LAK on r2SCAN geometries predicts that an O atom (bonded to 1 In, 1 Ga and 2 Zn; 3.15 Å from the defect) at interstitial H (charge +1; as a hydroxyl; nearest metals In at 2.6 Å, In at 2.6 Å, Zn at 2.8 Å, Ga at 3.0 Å and Ga at 3.0 Å) in amorphous InGaZnO4 of low density (5.53 g/cm³) (remark: such values missed their lab check; a learned potential made the glass) has a ¹⁷O quadrupole coupling constant (C_Q) of -2.15 MHz.
r2SCAN+rVV10//rev-vdW-DF2 gives the reaction N(CH3)2* + HCOOH* → HN(CH3)2* + HCOO* on Mo(111) (remark: the same calculation in rev-vdW-DF2 missed its lab check) an activation energy relative to the separately adsorbed reactants of 0.48 eV.
ωB97X-D3(BJ) gives gaseous ScCl2(NCO)⁺ (doublet, cation of: dichloro(isocyanato)scandium) a Hirshfeld charge on Sc of 0.90 e, a Hirshfeld partial charge on each chlorine atom of -0.12 e, a Hirshfeld charge on the isocyanato ligand of 0.34 e, a Hirshfeld Nα − Nβ for the Sc atom of 0.01, a Hirshfeld spin on each Cl of 0.02 and a Hirshfeld spin population on the isocyanato ligand of 0.95.
transition-state theory on RPBE//r2SCAN+rVV10 predicts that the etch step (*Si)GeH3 + H2O(g) → *SiH + GeH3(OH)(g) (H2O breaking the last Ge-Si back bond) on Si(111) with a monolayer of H (one on each outermost Si atom) (supercell cross-section 1.15 nm²) (remark: r2SCAN+rVV10 missed its lab check on barriers) has a log base 10 of the number of barrier crossings per second per open site from the gas at 25 °C and 1 Torr of -29.9, a log base 10 of the number of barrier crossings per second per open site from the gas at 250 °C and 1 Torr of -16.2 and a log base 10 of the number of barrier crossings per second per open site from the gas at 600 °C and 1 Torr of -8.8.